First-principles data

Q: What does r2SCAN+rVV10 give for Y2GeTe4 (C2/m, no. 12)?
A: The κ_L along a at room temperature (BTE, r2SCAN) is 0.76 W/m-K, the κ_L along b at room temperature (r2SCAN, phonon BTE) is 1.00 W/m-K, the r2SCAN BTE lattice thermal conductivity along c at room temperature is 0.75 W/m-K, the r2SCAN BTE mean free path Λ_50 at 50% thermal conductivity accumulation at room temperature is 10.6 nm, the lattice contribution to the thermal conductivity at room temperature (directional average, single isotope per element, r2SCAN + BTE) is 0.86 W/m-K and the four-phonon (4ph) share of scattering among the phonons responsible for heat transport at room temperature from the Peierls–Boltzmann equation in r2SCAN is 14.9 %.

Task: estimate the r²SCAN result for LaGa2H2 (P-3m1, no. 164).
Answer: volume 15 Å³/atom

Task: estimate the r²SCAN result for Cu4MnS4 (I-42m, no. 121).
Answer: r2SCAN BTE mean free path Λ_50 at 50% thermal conductivity accumulation at room temperature 198.0 nm and Γ_4ph/Γ_total of heat-carrying phonons (r2SCAN, 300 K) 16.2 %

Q: What does Boltzmann equation in r2SCAN give for Zr8O2N3 (C2/m, no. 12) (remark: without scattering by electrons; metallic, and in good metals electrons carry most of the heat; the lattice part leaves out scattering by electrons, so may be too high)?
A: The electronic thermal conductivity at room temperature from the Wiedemann–Franz law (r2SCAN) is 9.10 W/m-K, the κ_L anisotropy (max/min) at room temperature from the r²SCAN phonon BTE is 1.15, the 300 K lattice thermal conductivity (LTC) in the lowest-κ direction from r2SCAN Boltzmann transport calculations is 13.30 W/m-K and the average κ_L (r2SCAN, 300 K) is 14.4 W/m-K.